GaN (No. 186), Ge substituting for Ga at a c-type threading screw dislocation (TSD), Burgers vector [0001], line along [0001], lowest core structure found, one defect per 10.4 Å of line
functional: HSE06 on r2SCAN geometries
remark: the same calculation in r2SCAN missed its lab check in Si
binding energy to the dislocation (positive if they attract, Fermi level 1.36 eV above the valence band): 0.80 eV
binding energy to the dislocation (positive if they attract, Fermi level 3.07 eV above the valence band): 1.33 eV

SiC (No. 186), B substituting for C at an a-type threading edge dislocation (TED), 4H polytype, Burgers vector 1/3⟨11-20⟩, line along [0001], glide plane (1-100), lowest core structure found, one defect per 10.1 Å of line
functional: r2SCAN
remark: this method missed its lab check in Si; may not be converged with the cell's size; a better reconstructed core would probably bind less
binding energy to the dislocation (positive if they attract, Fermi level 0.69 eV above the valence band): 4.01 eV
binding energy to the dislocation (positive if they attract, Fermi level 1.38 eV above the valence band): 3.06 eV

W (Im-3m), Bi on W's site at the 1/2⟨111⟩ 71° mixed dislocation, Burgers vector 1/2⟨111⟩, line along ⟨111⟩, glide plane (110), one defect per 8.2 Å of line
functional: r2SCAN on PBEsol geometries
remark: this method missed its lab check
binding energy to the dislocation (positive if they attract): 2.15 eV

Cu (No. 225), substitutional Ru (Cu site) at the 1/2⟨110⟩ dislocation of edge character, Burgers vector 1/2⟨110⟩, line along ⟨112⟩, glide plane (111), one defect per 8.7 Å of line
functional: RPBE on PBEsol geometries
remark: the same calculation in r2SCAN missed its lab check
binding energy to the dislocation (positive if they attract): -0.01 eV